Calculated properties

Crystal & Space group & Case & Theory & Remark & Result \\
\hline
amorphous 4:1:1 indium-gallium-zinc oxide & - & In atom (bonded to 6 O; 2.46 Å from the defect) at interstitial H (charge -1; as a hydroxyl; nearest metals In at 2.5 Å, In at 2.5 Å, Zn at 2.5 Å, In at 2.8 Å and In at 3.0 Å) & HSE06 on r2SCAN geometries & such values missed their lab check, which had only other elements; a learned potential made the glass; metals trap two of the electrons, and in HSE06 such forms are almost never as stable as charge +1; includes a lasting rearrangement of the glass; the sign means little, as η is near 1 & ¹¹⁵In NMR quadrupolar coupling parameter C_Q -187 MHz \\
YAG (Y3Al5O12) & Ia-3d & Sr on Al's site, on the 16a site with 6 O neighbours at a mean 1.92 Å, with the pure elements as reservoirs & r2SCAN with HSE06 band edges & not converged with the cell's size; not checked against measurements & defect formation energy E^f for a mid-gap Fermi level 3.96 eV; equilibrium charge state for a mid-gap Fermi level -1 e \\
bare bixbyite In2O3(111) & - & Cl atom (in Cl3Ti; bonded to Ti, and to In of the surface) of reacted TiCl4 (split into Cl3Ti (on In and O) and Cl (on In)), coverage 0.56 per nm² & PBEsol ΔSCF on r2SCAN+rVV10 geometries & its lab check passed, but had no case like this; other products may be lower & EB(Cl 2p3/2) (adsorbate-free surface E_vac = 0, calibrated to one experimental line) 203.83 eV \\
elementary step Hf(HCl)(NH)Cl₂* → Hf(NH)Cl₂* + HCl* on HfN(100) with mixed Hf/N termination & - & - & harmonic transition-state theory on rev-vdW-DF2 & this method missed its lab check on barriers; freeing the products takes more than this barrier; a reactant or product has no intact minimum; further bonds break past the saddle & log10 kf(200 °C) in s⁻¹ 11.1; log10 kf(300 °C) in s⁻¹ 11.4; log10 kf(400 °C) in s⁻¹ 11.6 \\